Computed values

hexagonal GeO₂, P_{Ge}–V_{Ge} pair, charge -3, atom: P with 4 O at 1.47 to 1.60 Å, part of the defect by DFT (r2SCAN) -> Bader charge of P (ground state) 3.74 e
adsorbed Ta monomer on compressively strained Au(111) (1.5%, biaxial) by r2SCAN+rVV10 (remark: the adatom is metastable, as it's lower once it enters or rearranges the surface) -> distance to the nearest Au atom (at its lowest site) 2.50 Å, height above the clean surface's outermost atom (at its lowest site) 1.68 Å, Bader charge (at its lowest site) 1.28 e, magnitude of its Hirshfeld spin moment (at its lowest site) 1.17 μB